Calculations on CsV(C2O4)2·6H2O (space group C2/m, No. 12) with HSE06 yield a max. abs. magnetic moment per V atom (within atomic spheres) of 1.53 μB.
With HSE06, we obtain for potassium molybdenum fluoride (K2MoF5) (space group C2/c, No. 15) a max. abs. magnetic moment per Mo atom (within atomic spheres) of 1.73 μB.
Calculations on rubidium cobalt plutonium chloride (RbCoPuCl6) (space group C2, No. 5) with HSE06 yield a max. abs. magnetic moment per Pu atom (within atomic spheres) of 4.71 μB and a max. abs. magnetic moment per Co atom (within atomic spheres) of 2.69 μB.
Calculations on MnIn(BF4)2 (space group P-3m1, No. 164) with HSE06 yield a max. abs. magnetic moment per Mn atom (within atomic spheres) of 4.24 μB and a max. abs. magnetic moment per In atom (within atomic spheres) of 0.22 μB.